Computed values

When a Ga atom (bonded to 5 O; to 4 O without the defect; 3.14 Å from the defect) at an O vacancy (charge +2; the missing O was bonded to 2 In and 2 Zn; nearest metals Zn at 2.0 Å, In at 2.2 Å, In at 2.5 Å, Zn at 2.6 Å and Ga at 3.1 Å) in InGaZnO4 in the amorphous phase is calculated with r2SCAN (remark: such values missed their lab check; a learned potential made the glass; includes a lasting rearrangement of the glass), the ⁷¹Ga QCC (C_Q) is 13.5 MHz and the EFG tensor asymmetry is 0.75.